We ran r2SCAN+rVV10 on AlGa₃N₄(010) [wurtzite (11-20)] on top of ZnGa₂S₄(100) and found that its ideal work of separation (W_sep) is 0.466 J/m², its shortest distance across the interface is 2.40 Å and its interface dipole potential is 0.707 eV. When Co₂Si(001) on top of Nb₃Si₂(110) is calculated with r2SCAN+rVV10, the ideal work of separation (W_sep) is 4.77 J/m², the shortest distance across the interface is 2.19 Å and the contact potential difference (CPD) is 0.0432 eV. When 1L-SnS/1L-PdSe₂ is calculated with r2SCAN+rVV10, the interlayer binding energy is 18.9 meV/Å^2, the d_int is 3.14 Å and the interface dipole energy is -0.196 eV. We ran HSE06 + SOC on the Ge/ZnSTe (37.5% Te) heterojunction on Ge(110) (remark: this method failed a lab check: barrier for electrons) and found that its conduction band offset of the second layer with respect to the first layer is 0.147 eV. When RbPrSe₂(101̄1) on top of KDyS₂(101̄4) is calculated with r2SCAN+rVV10, the ideal work of separation (W_sep) is 0.379 J/m², the shortest distance across the interface is 2.90 Å and the interface dipole potential is -0.422 eV. When Cu(111)/CaCl₂(100) is calculated with r2SCAN+rVV10 with HSE06 band edges (remark: this method failed a lab check: a barrier's change between two metals on one substrate), the n-type Schottky barrier height is 3.18 eV and the p-type Schottky barrier height is 3.86 eV. When 211 MAX phase Nb₂AlC is calculated with r2SCAN+rVV10, the r2SCAN+rVV10 work of adhesion W_ad with Zn(0001) is 3.55 J/m². When monolayer HfS₂ supported on Pd(111) is calculated with r2SCAN+rVV10, the unrelaxed work of adhesion is 1.31 J/m², the interlayer spacing at the contact is 2.10 Å, the contact work function is 5.34 eV and the ΔE_vac on adding the sheet is 0.0183 eV. We ran r2SCAN+rVV10 with HSE06 band edges on CaO(100) on a CuAlTe₂(110) substrate and found that its valence band offset of the film with respect to the substrate is -1.47 eV and its conduction band offset of the film with respect to the substrate is 1.73 eV. When P-4m2 HgCdTe2(001) [zincblende (100)] on Pnma Ca2Ge(100) is calculated with r2SCAN+rVV10, the ideal work of separation (W_sep) is 1.19 J/m², the shortest distance across the interface is 2.53 Å and the interface dipole potential is 1.57 eV. When Sr₂NI(112̄0) on top of hexagonal MoTe₂(0001), lattice match 2 is calculated with r2SCAN+rVV10, the ideal work of separation (W_sep) is 0.375 J/m², the shortest distance across the interface is 3.49 Å and the interface dipole potential is -0.979 eV. When ZrGe(001) on top of Ru(0001) is calculated with r2SCAN+rVV10, the ideal work of separation (W_sep) is 3.63 J/m², the shortest distance across the interface is 2.46 Å and the contact potential difference (CPD) is -1.24 eV. When Fm-3m BaF2(110) on Pmc21 ScAlN2(110) [wurtzite (10-10)] is calculated with r2SCAN+rVV10 with HSE06 band edges, the valence band offset of the film with respect to the substrate is -4.26 eV and the conduction band offset of the film with respect to the substrate is 0.366 eV. When AgInTe₂(001) on a CuInS₂(110) substrate is calculated with r2SCAN+rVV10 with HSE06 band edges, the valence band offset of the film with respect to the substrate is 0.555 eV and the conduction band offset of the film with respect to the substrate is 0.163 eV. When P63mc CdSe(11-20) on P2/c LuTaO4(010) is calculated with r2SCAN+rVV10, the ideal work of separation (W_sep) is 0.459 J/m², the shortest distance across the interface is 2.40 Å and the interface dipole potential is -0.0254 eV. We ran r2SCAN+rVV10 with HSE06 band edges on LaGaO₃(110) on a PbO(100) substrate and found that its valence band offset of the film with respect to the substrate is -1.45 eV and its conduction band offset of the film with respect to the substrate is 1.15 eV. We ran r²SCAN on a HfSi₃/amorphous Al₂O₃ gate stack (remark: a learned potential made the glass) and found that its Φ_m of the separated electrode is 4.31 eV and its unrelaxed W_sep is 1.36 J/m². We ran r2SCAN+rVV10 with HSE06 band edges on WSe₂(0001) on a NdSF(001) substrate (remark: 4f levels left out) and found that its valence band offset of the film with respect to the substrate is 1.82 eV and its conduction band offset of the film with respect to the substrate is 1.18 eV. We ran r2SCAN+rVV10 on Fm-3m Pt(100) on Pnma BiCuS2(001), fit 2 and found that its shortest distance across the interface is 2.27 Å and its interface dipole potential is 0.448 eV. We ran r2SCAN+rVV10 on Pca21 ZrO2(100) on Fm-3m SrO(100) and found that its ideal work of separation (W_sep) is 1.37 J/m², its shortest distance across the interface is 2.18 Å and its interface dipole potential is 2.84 eV. When Ti₃TaC₄ [Pm3̄m, no. 221] is calculated with r²SCAN, the negative of the reaction energy with solid Cu is 0.00 eV per Cu atom and the mass of Cu taken up in step 1 relative to initial sample mass is 0.0 %. When hexagonal CdSe(101̄0) on top of YTaO₄(111̄), lattice match 2 is calculated with r2SCAN+rVV10, the ideal work of separation (W_sep) is 0.503 J/m², the shortest distance across the interface is 2.26 Å and the interface dipole potential is 0.227 eV. When In(101)/MgPSe₃(0001) is calculated with r2SCAN+rVV10 with HSE06 band edges (remark: this method failed a lab check: a barrier's change between two metals on one substrate), the n-type Schottky barrier height is 0.398 eV and the p-type Schottky barrier height is 2.60 eV. When K₃P(0001) on top of MgAl₂O₄(111), lattice match 2 is calculated with r2SCAN+rVV10, the ideal work of separation (W_sep) is 2.08 J/m², the shortest distance across the interface is 2.32 Å and the interface dipole potential is -1.55 eV. We ran r²SCAN on amorphous Mg0.8Si0.2O1.2 on GaN (remark: a learned potential made the glass) and found that its gate dielectric density is 2.80 g cm⁻³ and its optical permittivity of the dielectric is 2.65. We ran r2SCAN+rVV10 on P63/mmc Mg(0001) on Pnnm FeAs2(010) (remark: this method failed a lab check: work of separation) and found that its ideal work of separation (W_sep) is 1.42 J/m². We ran r2SCAN+rVV10 with HSE06 band edges on Pm-3m NbRh3(100) on Fm-3m CdF2(111), fit 3 (remark: this method failed a lab check: a barrier's change between two metals on one substrate) and found that its n-type Schottky barrier height is 0.701 eV and its p-type Schottky barrier height is 4.52 eV. We ran r2SCAN+rVV10 on KH(100) on top of BaSnO₃(110), lattice match 2 and found that its ideal work of separation (W_sep) is 0.517 J/m², its shortest distance across the interface is 2.62 Å and its interface dipole potential is -1.29 eV. When FeSi2 (Cmce) is measured, the smallest direct gap is 0.87 eV (β, single crystal, 300 K, p-type, from fit to temperature dependence, optical absorption). We ran evGW0 from r2SCAN on orthorhombic FeSi₂ and found that its E_g^dir (evGW₀) is 1.04 eV. We ran r2SCAN+rVV10 with HSE06 band edges on tetragonal PbTiO₃(100) on a BAs(110) substrate and found that its valence band offset of the film with respect to the substrate is -1.59 eV and its conduction band offset of the film with respect to the substrate is -0.486 eV. When Pnma SrCO3(001) on R-3m Ba3V2O8(0001) is calculated with r2SCAN+rVV10 with HSE06 band edges, the valence band offset of the film with respect to the substrate is -0.271 eV and the conduction band offset of the film with respect to the substrate is 0.790 eV. We ran HSE06 + SOC on the SiSn (3.125% Sn)/SiGe (21.875% Ge) heterojunction on Si₀.₅Ge₀.₅(001) and found that its conduction band offset of the second layer with respect to the first layer is 0.110 eV, its valence band offset of the first layer with respect to the second layer is -0.0636 eV, its calculated bandgap of the first layer is 0.824 eV and its calculated bandgap of the second layer is 0.870 eV.